Calculated properties

| compound | symmetry | method | remark | result | lab value |
|---|---|---|---|---|---|
| Sr2I3Br | C2/m, No. 12 | hybrid DFT (HSE06) | - | calculated minimum direct energy gap 4.86 eV; calculated E_gap with SO coupling 4.56 eV; calculated lowest direct energy gap with spin–orbit effects 4.58 eV | - |
| YSrBaSbO6 | F-43m, No. 216 | hybrid DFT (HSE06) | - | calculated minimum direct energy gap 5.61 eV; calculated E_gap with SO coupling 5.61 eV; calculated lowest direct energy gap with spin–orbit effects 5.61 eV | - |
| C6H16B10 | P-1, No. 2 | hybrid DFT (HSE06) | - | calculated minimum direct energy gap 5.39 eV; calculated E_gap with SO coupling 5.37 eV | - |
| C14H32Br6P2Se | P-1 | hybrid DFT (HSE06) | - | calculated minimum direct energy gap 3.18 eV; calculated E_gap with SO coupling 3.10 eV | - |
| SnZnK2Se4 | I-42m, No. 121 | hybrid DFT (HSE06) | - | calculated minimum direct energy gap 2.85 eV; calculated E_gap with SO coupling 2.64 eV; calculated lowest direct energy gap with spin–orbit effects 2.71 eV | - |
| gamma-Na2B4O7 | P-1, No. 2 | hybrid DFT (HSE06) | - | calculated minimum direct energy gap 6.80 eV; calculated E_gap with SO coupling 6.80 eV | - |
| MoBr2Cl3 | P-1, No. 2 | hybrid DFT (HSE06) | - | calculated minimum direct energy gap 1.12 eV | - |
| Na3CuCO7P | P21/m, No. 11 | hybrid DFT (HSE06) | - | calculated minimum direct energy gap 4.12 eV | - |
| SnCrAgS3 | Cmcm, No. 63 | hybrid DFT (HSE06) | - | calculated minimum direct energy gap 1.38 eV; calculated E_gap with SO coupling 1.01 eV | - |
| LuNaSiO4 | Pnma, No. 62 | hybrid DFT (HSE06) | - | calculated minimum direct energy gap 6.20 eV; calculated E_gap with SO coupling 6.04 eV | - |
| PbTl2Rb2Cl6 | C2/m, No. 12 | hybrid DFT (HSE06) | - | calculated minimum direct energy gap 4.30 eV; calculated E_gap with SO coupling 3.66 eV; calculated lowest direct energy gap with spin–orbit effects 3.78 eV | - |
| TlRb4I5 | Immm, No. 71 | hybrid DFT (HSE06) | - | calculated minimum direct energy gap 4.17 eV; calculated E_gap with SO coupling 3.59 eV; calculated lowest direct energy gap with spin–orbit effects 3.63 eV | - |
| Lu2BaTe4 | Pnma, No. 62 | hybrid DFT (HSE06) | - | calculated minimum direct energy gap 1.33 eV; calculated E_gap with SO coupling 1.07 eV; calculated lowest direct energy gap with spin–orbit effects 1.07 eV | - |
| Cd2(SO4)(OH)2 | C2/c | hybrid DFT (HSE06) | - | calculated minimum direct energy gap 4.77 eV; calculated E_gap with SO coupling 4.57 eV | - |
| PuAg2K2S4 | C2/m, No. 12 | DFT (r2SCAN) | - | calculated minimum direct energy gap 0.71 eV; calculated E_gap with SO coupling 0.39 eV | - |
| Sr6As3N | P21/c, No. 14 | r²SCAN+rVV10 | - | calculated minimum direct energy gap 1.08 eV | - |
| Rb2LiPBr6 | Fm-3m | hybrid DFT (HSE06) | - | calculated minimum direct energy gap 3.11 eV; calculated E_gap with SO coupling 2.55 eV | - |
| AuCuKBr6 | P1, No. 1 | r²SCAN+rVV10 | - | calculated minimum direct energy gap 0.87 eV; calculated E_gap with SO coupling 0.81 eV | - |
| PbFeO4B | Pnma, No. 62 | hybrid DFT (HSE06) | - | calculated minimum direct energy gap 3.52 eV; calculated E_gap with SO coupling 3.49 eV | - |
| CaP | P-62m | GW (G0W0 from r²SCAN) | - | calculated minimum direct energy gap 2.13 eV; QP weight at the VBM 0.76; CBM quasiparticle weight Z 0.77 | - |
| wolframite-type NbFeO4 | - | GW (G0W0 from r²SCAN) | - | calculated minimum direct energy gap 2.99 eV; calculated E_gap with SO coupling 2.97 eV; QP weight at the VBM 0.70; CBM quasiparticle weight Z 0.65 | optical gap = 2.04 eV (monoclinic, powder, diffuse reflectance) |
| Bi2Ba2O2Se3 | C2/m, No. 12 | hybrid DFT (HSE06) | - | calculated minimum direct energy gap 1.93 eV; calculated E_gap with SO coupling 1.42 eV; calculated lowest direct energy gap with spin–orbit effects 1.42 eV | - |
| Ga2Co11Ba6O26 | P-3m1, No. 164 | hybrid DFT (HSE06) | - | calculated minimum direct energy gap 2.39 eV | - |
| (NH4)2CuCl4·2H2O | P42/mnm, No. 136 | hybrid DFT (HSE06) | - | calculated minimum direct energy gap 3.43 eV | - |
| TiCsAt3 | P63/mmc, No. 194 | hybrid DFT (HSE06) | - | calculated minimum direct energy gap 2.33 eV; calculated E_gap with SO coupling 2.20 eV | - |
| NdPrGeI2 | P3m1, No. 156 | hybrid DFT (HSE06) | 4f levels left out | calculated minimum direct energy gap 0.69 eV | - |
| Co3Cu2O8 | P-1, No. 2 | hybrid DFT (HSE06) | - | calculated minimum direct energy gap 0.79 eV | - |
| C12H8N2O7S | Cc, No. 9 | r²SCAN+rVV10 | - | calculated minimum direct energy gap 2.97 eV | - |
| Mn2CaBaCl8 | P-3, No. 147 | hybrid DFT (HSE06) | - | calculated minimum direct energy gap 5.47 eV | - |
| Ac2TeS2 | P-3m1, No. 164 | hybrid DFT (HSE06) | - | calculated minimum direct energy gap 3.38 eV; calculated E_gap with SO coupling 2.97 eV; calculated lowest direct energy gap with spin–orbit effects 3.21 eV | - |
| In2MnTlO6 | P1, No. 1 | hybrid DFT (HSE06) | - | calculated minimum direct energy gap 1.58 eV; calculated E_gap with SO coupling 1.59 eV | - |
| MoAgCsBr6 | C2, No. 5 | hybrid DFT (HSE06) | - | calculated minimum direct energy gap 0.82 eV | - |